{"formula": "CaFCl", "sg": "F-43m", "xc": "LDA", "min. optical phonon freq. at Γ (imag. as negative) [cm^-1]": 134.0, "ε_∞ (isotropic average)": 2.878, "directionally averaged long-wavelength refractive index": 1.696, "birefringence (n_e − n_o)": 0.000, "expt.": "CaFCl (rorisite, P4/nmm): refractive index = 1.635 (at 589 nm, along c)"}
{"formula": "carbon", "case": "two-dimensional crystal, +2% in-plane uniaxial strain perpendicular to the shortest lattice vector", "xc": "GFN1-xTB (tight binding)", "min. optical phonon freq. at Γ (imag. as negative) [cm^-1]": 775.3}
{"formula": "In4TeSe2S", "sg": "Fmm2, orthorhombic", "xc": "PBE", "min. optical phonon freq. at Γ (imag. as negative) [cm^-1]": -36.78}
{"formula": "C15 LaNi2", "case": "(001) in-plane biaxial strain of -1.5%", "xc": "PBE", "min. optical phonon freq. at Γ (imag. as negative) [cm^-1]": 96.29}
{"formula": "Zr4CAs4", "sg": "I4/mmm, tetragonal", "case": "(001) in-plane biaxial strain of -1.2%", "xc": "PBEsol", "min. optical phonon freq. at Γ (imag. as negative) [cm^-1]": -73.01}
{"formula": "ZrHfN2", "sg": "P4/mmm", "xc": "PBE", "min. optical phonon freq. at Γ (imag. as negative) [cm^-1]": 173.4}
{"formula": "Ba2LaCu2VO8", "sg": "P4/mmm, tetragonal", "xc": "MACE-MPA-0 (machine-learned potential)", "min. optical phonon freq. at Γ (imag. as negative) [cm^-1]": -338.0}
{"formula": "wurtzite gallium arsenide", "case": "uniaxial ε_[11-20] = -2.25%, ε_⊥ = 0", "xc": "GFN1-xTB (tight binding)", "min. optical phonon freq. at Γ (imag. as negative) [cm^-1]": 44.73}
{"formula": "Cd2SSe", "sg": "R-3m", "xc": "PBEsol", "min. optical phonon freq. at Γ (imag. as negative) [cm^-1]": -39.00}
{"formula": "Ti2Pt2SiGe", "sg": "P-4m2, tetragonal", "case": "uniaxial [100] strain of -3.6%", "xc": "PET-OMAD-S (machine-learned potential)", "min. optical phonon freq. at Γ (imag. as negative) [cm^-1]": 105.1}
{"formula": "Mg2AsBr", "sg": "R3m", "xc": "PBE+D3(BJ)", "min. optical phonon freq. at Γ (imag. as negative) [cm^-1]": 46.90}
{"formula": "cubic strontium titanate", "case": "(001) in-plane biaxial strain of +2%", "xc": "PBEsol", "min. optical phonon freq. at Γ (imag. as negative) [cm^-1]": -193.7, "ε_∞ (isotropic average)": 6.373, "directionally averaged long-wavelength refractive index": 2.525, "birefringence (n_e − n_o)": 0.035, "expt.": "unstrained SrTiO3 (Pm-3m): electronic permittivity = 6.2 (square of refractive index), refractive index = 2.417 (at 580 nm); unstrained SrTiO3 (phase not stated): size of the birefringence = 0.001 (single crystal, 99% 18O-substituted, ferroelectric, approximate low-temperature maximum, zero field, rotating analyzer)"}
{"formula": "Co2PI", "sg": "R-3m", "xc": "MACE-MPA-0 (machine-learned potential)", "min. optical phonon freq. at Γ (imag. as negative) [cm^-1]": 66.40}
{"formula": "Sb2SeTe2", "case": "two-dimensional crystal, biaxially strained in plane by +0.5%", "xc": "PET-MAD-S 1.6+D3(BJ) (machine-learned potential)", "min. optical phonon freq. at Γ (imag. as negative) [cm^-1]": 53.12}
{"formula": "CuPt-ordered InGaSb2", "case": "(0001) in-plane biaxial strain of +0.75%", "xc": "r2SCAN", "min. optical phonon freq. at Γ (imag. as negative) [cm^-1]": 40.68}
{"formula": "Cr3P", "sg": "I-42m, tetragonal", "xc": "PET-OMat-S (machine-learned potential)", "min. optical phonon freq. at Γ (imag. as negative) [cm^-1]": -60.13}
{"formula": "Ca2H3AsO6", "sg": "P-62m, hexagonal", "xc": "r2SCAN", "remark": "doubtful: two programs disagree under PBEsol", "min. optical phonon freq. at Γ (imag. as negative) [cm^-1]": 69.46, "ε_∞ (isotropic average)": 3.443, "directionally averaged long-wavelength refractive index": 1.856}
{"formula": "Fe2CoMn", "sg": "P4/mmm, tetragonal", "xc": "LDA", "min. optical phonon freq. at Γ (imag. as negative) [cm^-1]": 97.95}
{"formula": "Ga2SeS", "case": "two-dimensional crystal", "xc": "PBEsol", "min. optical phonon freq. at Γ (imag. as negative) [cm^-1]": 60.41}
{"formula": "NiAs-type aluminum phosphide", "case": "(0001) in-plane biaxial strain of +1%", "xc": "PBEsol", "min. optical phonon freq. at Γ (imag. as negative) [cm^-1]": 180.9}
{"formula": "AuCoAs", "sg": "P-62m, hexagonal", "xc": "SevenNet-0 (machine-learned potential)", "remark": "doubtful: it relaxed to a cell whose proportions differ from the given one's by over 8%", "min. optical phonon freq. at Γ (imag. as negative) [cm^-1]": -94.28}
{"formula": "Bi2Te2S", "case": "two-dimensional crystal, +3.6% uniaxial strain along the shortest lattice vector", "xc": "PET-OMat-S (machine-learned potential)", "min. optical phonon freq. at Γ (imag. as negative) [cm^-1]": 32.14}
{"formula": "Pb3ZrTi2O9", "sg": "Cmm2, orthorhombic", "xc": "PET-OMAD-S (machine-learned potential)", "remark": "doubtful: it relaxed to a cell whose proportions differ from the given one's by over 8%", "min. optical phonon freq. at Γ (imag. as negative) [cm^-1]": 36.01}
{"formula": "Pd2Zn3", "sg": "P4/mmm, tetragonal", "xc": "LDA", "min. optical phonon freq. at Γ (imag. as negative) [cm^-1]": 47.40}
{"formula": "SbBP2", "sg": "P3m1, trigonal", "xc": "PET-MAD-S 1.6 (machine-learned potential)", "min. optical phonon freq. at Γ (imag. as negative) [cm^-1]": 144.6}
{"formula": "HfNb2WN4", "sg": "Pmm2, orthorhombic", "xc": "PET-MAD-S 1.6 (machine-learned potential)", "min. optical phonon freq. at Γ (imag. as negative) [cm^-1]": 119.3}
{"formula": "Ba2Cu2CS", "sg": "P-6m2, hexagonal", "xc": "PET-MAD-S 1.6 (machine-learned potential)", "min. optical phonon freq. at Γ (imag. as negative) [cm^-1]": 66.87}
{"formula": "ZrGeSi2O8", "sg": "P3m1, trigonal", "xc": "PET-OMat-S (machine-learned potential)", "min. optical phonon freq. at Γ (imag. as negative) [cm^-1]": -125.5}
{"formula": "Zn3SSeTe", "sg": "P3m1", "xc": "Stillinger-Weber (force field)", "min. optical phonon freq. at Γ (imag. as negative) [cm^-1]": 65.07}
{"formula": "MgCdSTe", "sg": "P3m1, trigonal", "case": "ε_biax = +3% in the (0001) plane, all other strains zero", "xc": "PBE", "min. optical phonon freq. at Γ (imag. as negative) [cm^-1]": 42.94}
{"formula": "orthorhombic MgSiN2", "sg": "Pna21", "xc": "PBEsol", "min. optical phonon freq. at Γ (imag. as negative) [cm^-1]": 212.1, "ε_∞ (isotropic average)": 4.422}
{"formula": "BN", "case": "sheet", "xc": "PBEsol", "min. optical phonon freq. at Γ (imag. as negative) [cm^-1]": 799.5}